| Compound | Symmetry | Case | Theory | Mean lateral strain ε_lat [%] |
|---|---|---|---|---|
| Ba2IrO4 | I4/mmm | -1.5% uniaxial strain along [110] | r²SCAN | 0.477 |
| rhombohedral ordered CdS0.75Se0.125Te0.125 | R3m, No. 160 | +2% uniaxial deformation along [0001] | r²SCAN | -0.604 |
| wurtzite cadmium(II) telluride | P63mc, No. 186 | -0.5% uniaxial deformation along [0001] | HSE06 | 0.139 |
| WC-type niobium(III) nitride | P-6m2, No. 187 | -1% uniaxial deformation along [11-20] | r²SCAN | 0.221 |
| ZnAl2Se4 | P-42m | +1.5% uniaxial strain along [110] | r²SCAN | -0.342 |
| tetragonal GaPt5P | P4/mmm, No. 123 | -1.5% uniaxial deformation along [110] | r²SCAN | 0.432 |
| trigonal Hf2YN3 | P-3m1, No. 164 | +2% uniaxial deformation along [0001] | r²SCAN | -0.461 |
| H3SBr | R3m | -3% uniaxial strain along [1-100] | HSE06+D3 | 1.974 |
| GaAl3N4 | P3m1 | -1.2% uniaxial strain along [0001] | r²SCAN | 0.239 |
| rhombohedral SnRh2Ba | R-3m, No. 166 | -1.5% uniaxial deformation along [0001] | r²SCAN | 0.168 |
| NbTaSi2C4 | P3m1 | -1.6% uniaxial strain along [11-20] | r²SCAN | 0.377 |
| AgGaO2 | I-42d | +1.2% uniaxial strain along [110] | HSE06 | -0.524 |
| Pb2Sn2S3Se | R-3m | -1.5% uniaxial strain along [0001] | r²SCAN | 0.507 |
| tetragonal Ga2SiTe | I-42d, No. 122 | -1% uniaxial deformation along [001] | r²SCAN | 0.309 |
| 4H-ZnS | P63mc | -2% uniaxial strain along [11-20] | r²SCAN | 0.573 |
| SnGe3Si6 | I-4m2 | -3% uniaxial strain along [110] | r²SCAN | 0.856 |